Calculated properties

| Crystal | Case | Functional | Remark | Result |
|---|---|---|---|---|
| a-Ta2O5 (4.7 OH/nm²) | reaction O-H* + Ru(EtCp)(dmpd) → O-Ru(dmpd)* + EtCpH (Ru(EtCp)(dmpd) = (2,4-dimethylpentadienyl)(ethylcyclopentadienyl)ruthenium), 1.27 nm² cell | r2SCAN+rVV10 | one patch of a glass that a learned potential made; the slab has a lower form | final-state (FS) bond length of the new Ru–O bond 1.98 Å |
| InGaZnO4 in the amorphous phase | Ga atom (bonded to 4 O; 2.80 Å from the defect) at interstitial H (charge +1; as a hydroxyl; nearest metals Zn at 2.3 Å, In at 2.5 Å, In at 2.6 Å, Ga at 2.8 Å and Zn at 3.0 Å) | HSE06 on r2SCAN geometries | such values missed their lab check; a learned potential made the glass | ⁷¹Ga quadrupole coupling constant (C_Q) 12.0 MHz |
| amorphous InGaZnO_x (In/Ga/Zn molar ratio 2/1/1) | In atom (bonded to 6 O; 3.97 Å from the defect) at an O vacancy (charge 0; the missing O was bonded to 1 In, 1 Ga and 1 Zn; nearest metals Zn at 1.5 Å, Ga at 1.7 Å, In at 2.1 Å, Ga at 2.9 Å and Zn at 3.5 Å) | LAK on r2SCAN geometries | such values missed their lab check, which had only other elements; a learned potential made the glass | ¹¹⁵In quadrupolar coupling constant C_Q 208 MHz |
| m-HfO2 | cadmium substituting for hafnium, net spin 2 μB at charge +2 and 1 μB at charge +1 | DD-r2SCAN | the same atoms are lower as another defect; the host also self-traps holes; such values missed their lab check | vertical photoionization energy for hole emission from charge state +2 1.98 eV |
| a-SiO2 (4.1 OH/nm²) | reaction O-H* + HfCl4 → O-HfCl3* + HCl at a full inhibitor layer of tris(dimethylamino)(methyl)silane (bound by SiMe(NMe2)3 + H* → SiC5H15N2* + C2H7N; 1.4 per nm²), less one molecule per cell,, 1.45 nm² cell, gas at 10 Pa | transition-state theory on rev-vdW-DF2//r2SCAN+rVV10 | not checked against measurements; one patch of a glass that a learned potential made; the slab has a lower form; with estimated vibrations | log10 of the net rate per site in s⁻¹ at 150 °C, ignoring competing reactions 4.2; log10 of the net rate per site in s⁻¹ at 250 °C, ignoring competing reactions 4.1; log10 of the net rate per site in s⁻¹ at 350 °C, ignoring competing reactions 3.8 |
| phosphorus replacing one silicon atom 4.6 Å beneath the C54-phase TiSi2(131) surface terminated by silicon and titanium | axes a < b < c | rev-vdW-DF2 | this method missed its lab check on pure metals | E_form(P_Si) with respect to PH3(g) − 3/2 H2(g) and solid Si -0.79 eV |
| gaseous Mo(CO)4(OH2) | name: aquatetracarbonylmolybdenum | r2SCAN-D4//ωB97X-D3(BJ) | not checked against measurements | vertical ionization energy 7.87 eV; adiabatic ionization energy (AIE) 7.65 eV; electron affinity (vertical) 0.95 eV; adiabatic electron affinity EA_ad 1.36 eV; anion vertical electron detachment energy (VEDE) 1.68 eV |
| Si(100)-(2×1):H, one H per surface dimer atom | reaction Si-H* + Si2Cl6 → Si-Si(SiCl3)Cl2* + HCl (ligand exchange on a hydrogen-ended surface; SiCl3 = trichlorosilyl), 1.18 nm² cell | r2SCAN+rVV10 | - | d(H–Cl) at the TS (bond formed) 1.87 Å; d(Si–Si) at the TS (bond formed) 2.73 Å; TS bond length of the Si–H bond that is cleaved 1.74 Å; TS bond length of the Si–Cl bond that is cleaved 2.92 Å; lower bound on the imaginary mode frequency at the first-order saddle point 536 cm⁻¹ |